First-principles data

Within DFT (r2SCAN), MnCrV2Si in R3m is found to have a maximum local magnetic moment of 2.41 μ_B, a magnetic polarization J of 0.00 T and an energetic preference for ferromagnetism over the lowest-lying alternative ordering of -104 meV per magnetic atom. FeSrO4 in I4_1/a was studied in DFT (r2SCAN), where its maximum local magnetic moment equals 1.27 μ_B, its magnetic polarization J equals 0.00 T and its energetic preference for ferromagnetism over the lowest-lying alternative ordering equals -10 meV per magnetic atom.